DFT results

| formula | space group | system | theory | binding energy of one added Cu atom [eV] | volume that one added Cu atom takes up [Å³] | change of the cell's net moment with one Cu atom added [μB] |
|---|---|---|---|---|---|---|
| Mg9NiCu8Sn9 | P31m | interstitial Cu | r2SCAN | -0.14 | 3.4 | 0.00 |